* monoclinic Ga5 Mn2 Ti4 in P2/m: r2SCAN elastic constant C<sub>44</sub> 24.3 GPa, elastic constant C<sub>35</sub> -0.4 GPa
* tetragonal Fe4 Ga1 Ti3 in P4/mmm: r2SCAN elastic constant C<sub>33</sub> 169 GPa